amorphous InGaZnO4, H atom (neighbours Zn at 1.62 Å (which has 3 O), Ga at 1.68 Å (4 O); nearest O at 2.46 and 2.48 Å) at interstitial H (charge -1; as H on metal; nearest metals Zn at 1.6 Å, Ga at 1.7 Å, Zn at 3.0 Å, Zn at 3.2 Å and Ga at 3.3 Å)
functional: HSE06 on r2SCAN geometries
remark: such values missed their lab check, which had only other elements; a learned potential made the glass; usually not the lowest form at this charge
²H quadrupole coupling constant C_Q: 0.081 MHz
quadrupolar asymmetry parameter ηQ: 0.39